According to GGA-PBE, wurtzite CdTe (space group P6_3mc) ((0001) biaxial strain, ε = +3%) has an εzz (z normal to the (0001) plane) of -2.092 %.
At the GGA-PBEsol level, FePtNi4 (space group P3m1) ((0001) biaxial strain, ε = +1%) shows an εzz (z normal to the (0001) plane) of -0.778 %.
According to GGA-PBEsol, Cu6Ir3Pt (space group P-6m2) ((0001) biaxial strain, ε = -2.4%) has an εzz (z normal to the (0001) plane) of 2.038 %.
According to GGA-PBE, RbScO2 (space group P6_3/mmc) ((0001) biaxial strain, ε = -3%) has an εzz (z normal to the (0001) plane) of 1.026 %.
According to GGA-PBEsol, hexagonal NiS ((0001) biaxial strain, ε = +2%) has an εzz (z normal to the (0001) plane) of -1.739 %.
At the r²SCAN level, ordered Ge0.25Si0.75O2 (space group P3) ((0001) biaxial strain, ε = -1.5%) shows an εzz (z normal to the (0001) plane) of 0.387 %.
According to GGA-PBE, Ti4C3N (space group R-3m) ((0001) biaxial strain, ε = -1%) has an εzz (z normal to the (0001) plane) of 0.504 %.
According to PBE+D3(BJ), 1T-TiTe2 (space group P-3m1) (+1% biaxial strain in the (0001) plane) has an εzz (z normal to the (0001) plane) of -0.635 %.
At the r²SCAN level, ordered BaS0.5Te0.5 (space group R-3m) ((0001) biaxial strain, ε = +0.75%) shows an εzz (z normal to the (0001) plane) of -0.703 %.
According to GGA-PBE, Cd2AsCl (space group P3m1) ((0001) biaxial strain, ε = +2.4%) has an εzz (z normal to the (0001) plane) of -2.476 %.
According to r²SCAN, Al3As2Sb (space group P3m1) ((0001) biaxial strain, ε = -0.5%) has an εzz (z normal to the (0001) plane) of 0.216 %.
At the r²SCAN level, K3Sb2Cl9 (space group P321) (+1.5% biaxial strain in the (0001) plane) shows an εzz (z normal to the (0001) plane) of -0.999 %.
At the GGA-PBEsol level, w-AlN ((0001) biaxial strain, ε = +0.5%) shows an εzz (z normal to the (0001) plane) of -0.308 %.
According to GGA-PBEsol, Sc2AlGaO6 (space group R3) ((0001) biaxial strain, ε = +2.4%) has an εzz (z normal to the (0001) plane) of -1.981 %.
According to PBE+D3(BJ), NbWS3Te (space group P3m1) (+1.5% biaxial strain in the (0001) plane) has an εzz (z normal to the (0001) plane) of -1.241 %.
According to GGA-PBEsol, ordered Sn0.25Ge0.75 (space group R3m) ((0001) biaxial strain, ε = +1%) has an εzz (z normal to the (0001) plane) of -0.465 %.
According to rev-vdW-DF2, Ge2VSbTe5 (space group P3m1) (-0.8% biaxial strain in the (0001) plane) has an εzz (z normal to the (0001) plane) of 0.682 %.
At the GGA-PBE level, breithauptite (NiSb) ((0001) biaxial strain, ε = -0.75%) shows an εzz (z normal to the (0001) plane) of 0.644 %.
According to GGA-PBE, MgScAlO4 (space group R3m) ((0001) biaxial strain, ε = +0.5%) has an εzz (z normal to the (0001) plane) of -0.428 %.
According to GGA-PBEsol, TiO2 (space group P3_221) ((0001) biaxial strain, ε = -1.5%) has an εzz (z normal to the (0001) plane) of 1.820 %.
At the r²SCAN level, Pt6TiSi2 (space group P-6) ((0001) biaxial strain, ε = -2%) shows an εzz (z normal to the (0001) plane) of 3.400 %.
According to GGA-PBEsol, C3Si2 (space group R3m) ((0001) biaxial strain, ε = +1.5%) has an εzz (z normal to the (0001) plane) of -0.330 %.
At the GGA-PBE level, VN (space group P6_3mc) ((0001) biaxial strain, ε = +1%) shows an εzz (z normal to the (0001) plane) of -0.817 %.
According to GGA-PBE, Mg2Cd2Zn3O7 (space group R3m) ((0001) biaxial strain, ε = -1.2%) has an εzz (z normal to the (0001) plane) of 0.875 %.
According to GGA-PBEsol, LuInGa2O6 (space group R3) ((0001) biaxial strain, ε = +1.6%) has an εzz (z normal to the (0001) plane) of -1.378 %.
At the GGA-PBEsol level, LiNbS2 (space group P-6m2) ((0001) biaxial strain, ε = -0.5%) shows an εzz (z normal to the (0001) plane) of 0.293 %.
According to r2SCAN+D3(BJ), WMoSe2Te2 (space group P-6m2) (-0.75% biaxial strain in the (0001) plane) has an εzz (z normal to the (0001) plane) of 0.347 %.
According to GGA-PBEsol, Hg3Zn3S5Se (space group P3m1) ((0001) biaxial strain, ε = -1%) has an εzz (z normal to the (0001) plane) of 0.758 %.
According to PBE+D3(BJ), ordered NbS0.5Se1.5 (space group P-6m2) ((0001) biaxial strain, ε = +1%) has an εzz (z normal to the (0001) plane) of -0.476 %.
At the GGA-PBE level, AuIn (space group P3m1) ((0001) biaxial strain, ε = -1%) shows an εzz (z normal to the (0001) plane) of 0.907 %.
According to LDA, α-Ge3N4 ((0001) biaxial strain, ε = -0.5%) has an εzz (z normal to the (0001) plane) of 0.346 %.
At the PBE+D3(BJ) level, cinnabar-type HgSe (space group P3_221) ((0001) biaxial strain, ε = +0.5%) shows an εzz (z normal to the (0001) plane) of -0.421 %.